First-principles data

NiPt3Te4 (Fmmm) by SevenNet-l3i5 (machine-learned potential) (remark: without LO-TO splitting) => top zone-centre optical mode 227 cm^-1
S1 Te1 V1 (#10), ferromagnetically ordered by HISS => calculated bandgap 0.0 eV
Co3 Pd2 V1 (#12) by r2SCAN meta-GGA (remark: doubtful) => calculated bandgap 0.0 eV
BaFeRhO6 (P312), at 3 GPa by DFT (PBEsol) (remark: doubtful) => net magnetic moment μ 0.1 μB/atom